First-principles data

Task: estimate the r²SCAN+rVV10 result for a surface Co atom (bonded to 7 Si, and to I of the adsorbate; 0.5 Å below the adsorbate-free surface's top heavy atom; one of 3 alike) beside reacted SiI4 (split into I2Si (on Co and Si) and 2 × I (on Co and Si)) on uncovered (111) face of CoSi2 with a terminal silicon–cobalt–silicon trilayer (coverage = 0.91/nm2) (remark: other products may be lower).
Answer: shortest bond length Co-Si 2.25 Å, longest bond length Co-Si 2.38 Å and bond length Co-I (to the adsorbate) 2.67 Å

Q: What does HSE06 give for substitutional F on the O site adjacent to substitutional Ba on the Hf site in m-hafnia (charge 0, spin 1/2, on the O site with 3 Hf at a mean 2.08 Å, about C1 symmetry, nucleus: Hf with 8 O at 2.04 to 2.88 Å, 2.16 Å from the atom with the most spin) (remark: this charge is never the stable one)?
A: The net spin on the atom (in its Voronoi cell) is -0.007 electrons, the net p spin on the atom (in its PAW sphere) is -0.001 electrons and the net d spin on the atom (in its PAW sphere) is -0.006 electrons.

Q: What does rev-vdW-DF2 give for the elementary step N2O* ⟶ N2* + O* on a Rh(111) surface precovered with hexafluoroacetylacetonate at 1.3 nm⁻² (1.57 nm² cell, hfac: hexafluoroacetylacetonate) (remark: this method missed its lab check on clean surfaces' barriers; the clean surface's cell may differ in width)?
A: The energy of the transition state less that on the clean surface, both relative to the gas is 0.00 eV.

Task: estimate the HISS result for O interstitial near the m-HfO2(001)/a-SiO2 interface (2.2 Å into the monoclinic HfO2 from interface 1, bonded to 2 Hf + 1 O at charge +2, bonded to 2 Hf + 1 Si at charge -2, Fermi level at the VBM of monoclinic HfO2, against O2 molecules) (remark: one site in one model; the defect moves or rebonds away from this site; not checked against measurements).
Answer: formation energy (charge 0) 1.44 eV